Computed values

formula & space group & method & directional harmonic mean hole mass ⟨1/m_h*⟩⁻¹ [m0] \\
\hline
AlBAs2 & R3m & GLLB-SC & 0.216 \\